dielectric-dependent range-separated hybrid r²SCAN predicts that Si on Sn's site in free-standing monolayer 1T-SnS2 (remark: one charge is never the lowest in HSE06 (negative U); such values missed their lab check) has an E(2+/+) - E_VBM of 1.31 eV, an E_CBM - E(2+/+) of 2.27 eV and a charge-state transition energy E(+2/+1) on the absolute vacuum scale of -6.72 eV.
HSE06 predicts that a substitutional C impurity at the Bi site in rhombohedral bismuth(III) telluride [No. 166] (remark: spin-orbit coupling matters here, and is left out; a charge may not be stable; this method missed its lab check) has an E(3+/+) - E_VBM of 0.02 eV and an E_CBM - E(3+/+) of 0.81 eV.
HISS gives a vacancy of O next to a vacancy of Zn in InGaZnO4 [P2/m] (with its cations ordered, on the O site with 2 Ga + 2 Zn neighbours at a mean 1.99 Å, net spin 0 μB at charge +2 and 1 μB at charge +1, in a metastable form at charge +2) (remark: may be a broken-symmetry spin state; one charge is never the lowest (negative U); this method missed its lab check) an E(2+/+) - E_VBM of 0.89 eV and an E_CBM - E(2+/+) of 3.16 eV.
HSE06 gives B on P's site in zinc-blende InP [F-43m] an E(0/-) - E_VBM of 0.31 eV, an E_CBM - E(0/-) of 1.10 eV, an E(-/2-) - E_VBM of 0.58 eV and an E_CBM - E(-/2-) of 0.84 eV.